Q: What does r²SCAN give for MgLa2TiO6 (space group #123) (remark: doubtful)?
A: The conduction-band effective mass is 0.67 m0.

Q: What does r²SCAN give for LaBiAl2O6 (space group #132)?
A: The conduction-band effective mass is 0.48 m0.

Q: What does r²SCAN give for PbAl2TiO6 (space group #123) (remark: doubtful)?
A: The conduction-band effective mass is 1.23 m0.

Task: estimate the GFN1-xTB (tight binding) result for zinc-blende GeC (-0.75% (110) biaxial strain).
Answer: conduction-band effective mass 0.37 m0

Q: What does PW91 give for MgNiO2 (space group #166)?
A: The conduction-band effective mass is 1.88 m0.

Q: What does r²SCAN give for NaO3F (space group #198)?
A: The conduction-band effective mass is 4.59 m0.

Q: What does r²SCAN give for GeBiSbS4 (space group #160) (remark: doubtful: the gap is so narrow that the bands may be inverted)?
A: The conduction-band effective mass is 0.44 m0.

Task: estimate the GFN1-xTB (tight binding) result for ZrTi3O8 (space group Cmmm) (-0.8% biaxial strain in the (010) plane) (remark: doubtful).
Answer: conduction-band effective mass 1.55 m0

Task: estimate the GGA-PBE result for MgZnO2 (space group #156) (-1% (10-10) biaxial strain).
Answer: conduction-band effective mass 0.25 m0

Q: What does GGA-PBE give for KAuO2 (space group Cmcm) (remark: doubtful: the k-points may have missed a band edge, or a crossing of bands)?
A: The conduction-band effective mass is 1.25 m0.

Task: estimate the PW91 result for a 2D sheet of GeBi2Te4 (-1.6% in-plane uniaxial strain perpendicular to the shortest lattice vector).
Answer: conduction-band effective mass 0.12 m0

Q: What does GLLB-SC give for GaAl2N3 (space group #186)?
A: The conduction-band effective mass is 0.27 m0.